Calculated properties

We ran r2SCAN+rVV10 on the etch step (*Ge)3Ge(OH) + H2O(g) + H2O(g) → (*Ge)2Ge(OH)2 + *GeH + H2O(g) (H2O breaking the Ge-Ge back bond, with a second H2O as the proton's relay) on H-terminated Ge(111) (one H per surface Ge atom) (1.25 nm² cell) and found that its Ge-O distance at the transition state (a bond that the reaction forms) is 1.90 Å, its O-H distance at the transition state (a bond that the reaction forms) is 1.03 Å, its Ge-H distance at the transition state (a bond that the reaction forms) is 1.81 Å, its transition-state O-H bond length, shorter of the two bonds broken is 1.33 angstrom, its O-H bond length at the saddle point, longer of two broken bonds is 1.51 angstrom and its scissile Ge–Ge bond length in the transition-state geometry is 3.10 angstrom.